Simulation summary

Compound & Space group & Theory & VB spin splitting [meV] & Valence-band spin-splitting constant [eV Å] & Energy separation of the spin-split conduction bands [meV] & Spin-splitting coefficient α for conduction electrons [eV Å] \\
\hline
O$_{7}$Rb$_{2}$SrTa$_{2}$ & I4/mmm & r2SCAN + spin-orbit coupling & 0.00 & 0.00 & 0.00 & 0.00 \\